Computed values

Ca3Zn4In2 (C2/m), (20-1) surface, ending in Zn over Zn by r²SCAN → work function φ 3.01 eV
rhombohedral Fe2(SO4)3, (01-12) face, terminated by half a layer of O over O, from the bulk band edges by HSE06 → IP 10.04 eV
Ti3VC2 (No. 74), (011) face, terminated by C over 2 Ti by r²SCAN → vertical relaxation of surface carbon (negative towards the centre of the slab) -1.05 Å
Na (Im-3m), (110) surface, ending in Na over Na by r²SCAN → γ_surf 0.23 J m-2 [lab value: Na (bcc, Im-3m): mean surface energy = 0.273 J/m² (polycrystal, ultrasonic measurement)]
Cs2RbGe2Br7 (No. 12), Ga(Ge) center by r²SCAN+rVV10 with HSE06 band edges → number of singly occupied orbitals in the +1 charge state 0.00, number of singly occupied orbitals in the 0 charge state 1, number of singly occupied orbitals in the -1 charge state 0.00
Pt5AlP (No. 123), (101) face, terminated by Pt over Pt and AlP by r²SCAN → work function φ 4.96 eV
Nd3TaO7 (No. 20), (110) face, terminated by O over O and 2 O, from the bulk band edges by r²SCAN (remark: 4f levels left out) → IP 6.80 eV
cubic Y2O3 (Ia-3), Hf on Y's site next to N on O's site by PBE0 → Eb (positive means attraction) for (Hf(Y)–N(O))³⁺ formed from Hf(Y)⁺ + N(O)²⁺ -0.37 eV, Eb (positive means attraction) for (Hf(Y)–N(O))⁺ formed from Hf(Y)⁺ + N(O)⁰ 0.32 eV, Eb (positive means attraction) for (Hf(Y)–N(O))⁰ formed from Hf(Y)⁺ + N(O)⁻ 0.71 eV, Eb (positive means attraction) for (Hf(Y)–N(O))⁻ formed from Hf(Y)⁰ + N(O)⁻ 0.46 eV
Ta5Si (Cmmm), (110) surface, ending in Si over Ta and, on the other side, ending in Ta over Ta and Ta by r²SCAN → mean surface energy γ 2.57 J m-2, average isotropic surface stress (positive = tensile) 3.3 N/m
stannite-type Cu2HgSiTe4, P(Si) center by HSE06 → luminescence band width at 300 K for capture of a hole by the defect with charge 0 0.24 eV
stannite Cu2CdSnS4 (I-42m), (110) surface, ending in Cu2S2 over CdSnS2 by r²SCAN → work function φ 5.69 eV
zinc blende GeSi, Cu(Ge) center by r²SCAN with HSE06 band edges (remark: further charges may be stable) → number of singly occupied orbitals in the -1 charge state 0.00, number of singly occupied orbitals in the -2 charge state 1